DFT results

NaCl-type cadmium selenide (uniaxial [001] strain of -1.5%) was studied in AM05, where its N(E) within ~0.2 eV of E_F equals 0.299 states/eV per atom, its mean carrier speed at the Fermi energy equals 4.118 10⁵ m/s, its E_strain equals 1.625 meV/atom and its uniaxial stress σ (positive in tension) equals -1.517 GPa.
molybdenum monocarbide (space group #194) was studied in MS2, where its N(E) within ~0.2 eV of E_F equals 0.338 states/eV per atom, its mean carrier speed at the Fermi energy equals 3.556 10⁵ m/s and its relative energy E_rel vs. the WC-type polymorph equals 264.6 meV/atom.
Within r²SCAN, CoNi3GeSi3 (space group #6) (at the lattice parameters of CoPt3GeSi3) is found to have a N(E) within ~0.2 eV of E_F of 0.386 states/eV per atom.
Within HISS, Fe3C2 (space group #63) (remark: doubtful: it relaxed to a cell whose proportions differ from the given one's by over 8%) is found to have a N(E) within ~0.2 eV of E_F of 0.146 states/eV per atom, a spin polarisation near the Fermi level of 59.81 % and a maximum local spin moment of 2.937 μ_B.
Within r²SCAN, Sb5Se4 (space group I4/m) is found to have a N(E) within ~0.2 eV of E_F of 0.324 states/eV per atom.
SrIr3Zn2 (space group #191) was studied in r²SCAN, where its N(E) within ~0.2 eV of E_F equals 1.021 states/eV per atom.
Within HSE, Y2Pd5Si2 (space group #123) is found to have a N(E) within ~0.2 eV of E_F of 0.259 states/eV per atom, a G_H of 59.83 GPa, a Young's modulus (Voigt–Reuss–Hill average) of 156.6 GPa, an elastic constant C11 of 188.3 GPa, an elastic constant C12 of 102.7 GPa and an elastic constant C13 of 110.2 GPa.
NdCu2GeP (space group #107) was studied in HSEsol, where its N(E) within ~0.2 eV of E_F equals 0.307 states/eV per atom, its spin polarisation near the Fermi level equals 15.57 % and its maximum local spin moment equals 3.054 μ_B.
Within rMS-RPBEl, Pd4Ag2AlZn (space group #123) is found to have a N(E) within ~0.2 eV of E_F of 0.262 states/eV per atom.
Within N12-SX, TiWCSi (space group #160) (biaxial ε_∥ = +2.4%, (0001) plane) is found to have a N(E) within ~0.2 eV of E_F of 0.426 states/eV per atom and a mean carrier speed at the Fermi energy of 4.470 10⁵ m/s.
Within TPSS, Pb4SiC5 (space group R3m) is found to have a N(E) within ~0.2 eV of E_F of 0.384 states/eV per atom.
Mg3Co4Ga (space group P4/mmm) was studied in r²SCAN (remark: doubtful: it relaxed to a cell whose proportions differ from the given one's by over 8%), where its N(E) within ~0.2 eV of E_F equals 0.512 states/eV per atom, its spin polarisation near the Fermi level equals -4.81 %, its G_H equals 71.81 GPa, its Young's modulus (Voigt–Reuss–Hill average) equals 171.9 GPa, its elastic constant C11 equals 176.2 GPa and its elastic constant C12 equals 36.12 GPa.